Computed values

With RPBE//r2SCAN+rVV10, we obtain for initially bare cubic TaN(100), after adsorbing 7.8 H per nm² (0.77 nm² cell) (remark: a rebuilt layer, which a real surface needn't reach; r2SCAN+rVV10's magnetism here may be an artefact; the starting surface has a lower form) a work function of 3.36 eV and a change in work function from the unmodified surface of 0.42 eV.